DFT results

| Crystal | Functional | Interfacial energy σ [J/m^2] |
|---|---|---|
| Er3Si5 on InGaAs2(001) | r2SCAN meta-GGA | 0.0594 |